Computed values

The (010) face of In3Al2N2P3 (Imm2) (5.8 Å film) was studied in r²SCAN+rVV10, where its ionization energy equals 4.9 eV.
Within r²SCAN+SOC, In substituting for Sn (8-fold site) in Rh5Sn3 (Cmmm) (1 in 12) (remark: doubtful: it includes the strain energy of another functional's geometry) is found to have a substitution energy of 0.2 eV.
Within HSE06+D3(BJ), As substituting for Se in Ge2S3Se (Cm) (1 in 6) (remark: doubtful: it includes the strain energy of another functional's geometry) is found to have a substitution energy of 1.5 eV.
Within hybrid DFT (HSE06), Li substituting for Fe in AgFe2GaTe4 (I-42m) (1 in 8) (remark: doubtful: the k-mesh, or the interpolation on it, may be too coarse) is found to have a net magnetic moment of the simulation cell (spin only) of 3.001 μ_B.